Crystal	System	Theory	Remark	Result
an isolated pair of neutral He and Ge atoms	lowest electronic state found, the interaction energy over the bare nuclei's repulsion	scalar-relativistic r2SCAN	not checked against measurements	screening function (1.3 Å apart) 0.00466; screening function (1.4 Å apart) 0.00333; screening function (1.5 Å apart) 0.00240; screening function (1.6 Å apart) 0.00174; screening function (1.8 Å apart) 0.000917; screening function (2 Å apart) 0.000475
free pair of neutral chlorine and potassium atoms	lowest electronic state found, the interaction energy over the bare nuclei's repulsion	scalar-relativistic r2SCAN	not checked against measurements	screening function (1.6 Å apart) 0.00292; screening function (1.8 Å apart) 0.000758; screening function (2 Å apart) -0.000691; screening function (2.2 Å apart) -0.00161
an isolated pair of neutral Se and Lu atoms	lowest electronic state found, the interaction energy over the bare nuclei's repulsion	scalar-relativistic r2SCAN	not checked against measurements	screening function (1.4 Å apart) 0.00130; screening function (1.5 Å apart) 0.000866; screening function (1.6 Å apart) 0.000536; screening function (1.8 Å apart) 8.97e-05; screening function (2 Å apart) -0.000162; screening function (2.2 Å apart) -0.000291
free pair of neutral nickel and bromine atoms	lowest electronic state found, the interaction energy over the bare nuclei's repulsion	scalar-relativistic r2SCAN	not checked against measurements	screening function (0.6 Å apart) 0.0369; screening function (0.7 Å apart) 0.0250; screening function (0.8 Å apart) 0.0165; screening function (0.9 Å apart) 0.0107; screening function (1 Å apart) 0.00702; screening function (1.1 Å apart) 0.00469
free pair of neutral strontium and cadmium atoms	lowest electronic state found, the interaction energy over the bare nuclei's repulsion	scalar-relativistic r2SCAN	not checked against measurements	screening function (0.3 Å apart) 0.123; screening function (0.35 Å apart) 0.0984; screening function (0.4 Å apart) 0.0791; screening function (0.45 Å apart) 0.0627; screening function (0.5 Å apart) 0.0507; screening function (0.6 Å apart) 0.0348
an isolated pair of neutral Se and Zr atoms	lowest electronic state found, the interaction energy over the bare nuclei's repulsion	scalar-relativistic r2SCAN	not checked against measurements	screening function (0.3 Å apart) 0.132; screening function (0.35 Å apart) 0.104; screening function (0.4 Å apart) 0.0821; screening function (0.45 Å apart) 0.0666; screening function (0.5 Å apart) 0.0548; screening function (0.6 Å apart) 0.0349
free pair of neutral silicon and lead atoms	lowest electronic state found, the interaction energy over the bare nuclei's repulsion	scalar-relativistic r2SCAN	not checked against measurements	screening function (0.6 Å apart) 0.0347; screening function (0.7 Å apart) 0.0245; screening function (0.8 Å apart) 0.0172; screening function (0.9 Å apart) 0.0120
free pair of neutral iron and xenon atoms	lowest electronic state found, the interaction energy over the bare nuclei's repulsion	scalar-relativistic r2SCAN	not checked against measurements	screening function (2.2 Å apart) 0.000144; screening function (2.4 Å apart) 7.01e-05; screening function (2.6 Å apart) 3.49e-05; screening function (2.8 Å apart) 1.73e-05; screening function (3 Å apart) 7.81e-06; screening function (3.25 Å apart) 1.65e-06
free pair of neutral chlorine and rubidium atoms	lowest electronic state found, the interaction energy over the bare nuclei's repulsion	scalar-relativistic r2SCAN	not checked against measurements	screening function (1.8 Å apart) 0.000927; screening function (2 Å apart) -1.92e-05; screening function (2.2 Å apart) -0.000631
free pair of neutral rhodium and indium atoms	lowest electronic state found, the interaction energy over the bare nuclei's repulsion	scalar-relativistic r2SCAN	not checked against measurements	screening function (0.8 Å apart) 0.0152; screening function (0.9 Å apart) 0.0106; screening function (1 Å apart) 0.00758; screening function (1.1 Å apart) 0.00542; screening function (1.2 Å apart) 0.00386; screening function (1.3 Å apart) 0.00270
free pair of neutral carbon and zinc atoms	lowest electronic state found, the interaction energy over the bare nuclei's repulsion	scalar-relativistic r2SCAN	not checked against measurements	screening function (0.4 Å apart) 0.113; screening function (0.45 Å apart) 0.0916; screening function (0.5 Å apart) 0.0727; screening function (0.6 Å apart) 0.0463; screening function (0.7 Å apart) 0.0308; screening function (0.8 Å apart) 0.0211
free pair of neutral iron and strontium atoms	lowest electronic state found, the interaction energy over the bare nuclei's repulsion	scalar-relativistic r2SCAN	not checked against measurements	screening function (0.6 Å apart) 0.0382; screening function (0.7 Å apart) 0.0260; screening function (0.8 Å apart) 0.0169; screening function (0.9 Å apart) 0.0110; screening function (1 Å apart) 0.00730; screening function (1.1 Å apart) 0.00491